First-principles data

Crystal & System & Functional & Long-time d-shell moment in the paramagnet (maximum over sites) [μB] & Largest instantaneous d-shell magnetic moment [μB] \\
\hline
Cr3Si-type Nb3Si & Mn-on-Si substitution (Mn_Si), 25% Mn doping & PBEsol+DMFT & 0.670 & 2.341 \\